{"formula": "WO2Cl2", "sg": "Pmc21", "xc": "rev-vdW-DF2", "remark": "has imaginary modes", "mean atomic volume [A^3/atom]": 24.0}
{"formula": "CsCl-type ScAl", "xc": "rev-vdW-DF2", "mean atomic volume [A^3/atom]": 19.0}